Simulation summary

Calculations on an atomically thin sheet of Cd2AsI (cell parameters taken from Cd2AsBr) with DFT-PBE (remark: doubtful) yield an E<sub>vac</sub> − E<sub>VBM</sub> of 4.28 eV.
Calculations on a 2D form of Ga<sub>6</sub>Se<sub>5</sub>S with DFT (LDA) yield an E<sub>vac</sub> − E<sub>VBM</sub> of 5.97 eV.
Calculations on a 2D form of LaOBiS<sub>2</sub> (ε<sub>biax</sub> = +3% in plane) with DFT-PBE yield an E<sub>vac</sub> − E<sub>VBM</sub> of 5.45 eV.
Calculations on a sheet of ScInSb2S6 with HSEsol (remark: doubtful) yield an E<sub>vac</sub> − E<sub>VBM</sub> of 6.10 eV.
Calculations on a 2D form of GeBi<sub>2</sub>Te<sub>4</sub> (ε<sub>biax</sub> = +2% in plane) with DFT-PBEsol (remark: doubtful) yield an E<sub>vac</sub> − E<sub>VBM</sub> of 5.35 eV.
With DFT-PBE, we obtain for a 2D form of InSe an E<sub>vac</sub> − E<sub>VBM</sub> of 5.80 eV.
With DFT-PBEsol, we obtain for a 2D form of PtSe<sub>2</sub> (with the lattice vectors of ZrSe<sub>2</sub>) an E<sub>vac</sub> − E<sub>VBM</sub> of 5.72 eV.
Calculations on a 2D form of GeTe with DFT-PBEsol yield an E<sub>vac</sub> − E<sub>VBM</sub> of 4.10 eV.
Calculations on a 2D form of SnBiSbTe<sub>4</sub> (ε<sub>biax</sub> = +1.5% in plane) with PBE0@PBE yield an E<sub>vac</sub> − E<sub>VBM</sub> of 5.69 eV.
With DFT-r2SCAN, we obtain for a sheet of FeOCl (remark: not the ground state; doubtful) an E<sub>vac</sub> − E<sub>VBM</sub> of 7.23 eV.
Calculations on a 2D form of In<sub>3</sub>Al<sub>2</sub>GaSe<sub>6</sub> (uniaxially strained by +0.75% along a shortest lattice vector) with DFT (LDA) (remark: doubtful) yield an E<sub>vac</sub> − E<sub>VBM</sub> of 6.25 eV.
Calculations on a 2D form of GaS (-0.75% in-plane uniaxial strain perpendicular to the shortest lattice vector) with DFT-PBEsol yield an E<sub>vac</sub> − E<sub>VBM</sub> of 6.27 eV.
Calculations on a sheet of Hf2TeSeS2 (+1.5% biaxial strain in its plane) with DFT-r2SCAN yield an E<sub>vac</sub> − E<sub>VBM</sub> of 5.97 eV.
Calculations on a 2D form of Pt<sub>2</sub>SSe<sub>3</sub> with DFT-r2SCAN (remark: doubtful) yield an E<sub>vac</sub> − E<sub>VBM</sub> of 5.95 eV.
With DFT-PBEsol, we obtain for a 2D form of SnO (ε<sub>biax</sub> = +2% in plane) an E<sub>vac</sub> − E<sub>VBM</sub> of 5.42 eV.
Calculations on a 2D form of MoSeTe (ε<sub>yy</sub> = +1.5%, other strain components zero, y in-plane and ⊥ shortest lattice vector) with DFT-PBE (remark: doubtful) yield an E<sub>vac</sub> − E<sub>VBM</sub> of 5.53 eV.
Calculations on a 2D form of CdPb<sub>5</sub>O<sub>6</sub> with DFT-PBEsol yield an E<sub>vac</sub> − E<sub>VBM</sub> of 4.58 eV.
With DFT-PBE, we obtain for a 2D form of MoTe<sub>2</sub> an E<sub>vac</sub> − E<sub>VBM</sub> of 4.89 eV.
Calculations on a 2D form of Ga<sub>4</sub>SeS<sub>5</sub> with DFT-PBE yield an E<sub>vac</sub> − E<sub>VBM</sub> of 5.89 eV.
With DFT-PBEsol, we obtain for a sheet of Hf2PtSnS8 an E<sub>vac</sub> − E<sub>VBM</sub> of 6.27 eV.
With PW91, we obtain for a 2D form of SnGeBi<sub>4</sub>S<sub>8</sub> an E<sub>vac</sub> − E<sub>VBM</sub> of 5.87 eV.
Calculations on a 2D form of CdPSe<sub>3</sub> with HSE06@PBE yield an E<sub>vac</sub> − E<sub>VBM</sub> of 6.13 eV.
With DFT-HSE06, we obtain for a 2D form of CuBr (with the lattice vectors of CuI) an E<sub>vac</sub> − E<sub>VBM</sub> of 6.38 eV.
Calculations on a sheet of GaTe with PBE+D3 yield an E<sub>vac</sub> − E<sub>VBM</sub> of 5.30 eV.
Calculations on a 2D form of WMo<sub>3</sub>O<sub>12</sub> (ε<sub>biax</sub> = -2% in plane) with DFT (LDA) (remark: doubtful) yield an E<sub>vac</sub> − E<sub>VBM</sub> of 8.77 eV.
Calculations on a sheet of SbAsN2 (+0.75% biaxial strain in its plane) with HSE06@PBE yield an E<sub>vac</sub> − E<sub>VBM</sub> of 5.44 eV.
Calculations on a 2D form of SnSb<sub>2</sub>Te<sub>4</sub> with revPBE+D3 yield an E<sub>vac</sub> − E<sub>VBM</sub> of 4.65 eV.
Calculations on a 2D form of HfZrSe<sub>4</sub> (ε<sub>biax</sub> = +1% in plane) with HSE06@PBE yield an E<sub>vac</sub> − E<sub>VBM</sub> of 6.13 eV.
With DFT-PBE, we obtain for a 2D form of BiGe<sub>2</sub>SbS<sub>5</sub> (ε<sub>biax</sub> = +1.5% in plane) (remark: doubtful) an E<sub>vac</sub> − E<sub>VBM</sub> of 5.75 eV.
Calculations on a 2D form of MgI<sub>2</sub> with DFT-r2SCAN yield an E<sub>vac</sub> − E<sub>VBM</sub> of 6.69 eV.
With HSEsol, we obtain for a 2D form of GeCrTe<sub>3</sub> an E<sub>vac</sub> − E<sub>VBM</sub> of 5.28 eV.
With DFT-r2SCAN, we obtain for a 2D form of TiSn<sub>3</sub>S<sub>8</sub> an E<sub>vac</sub> − E<sub>VBM</sub> of 6.81 eV.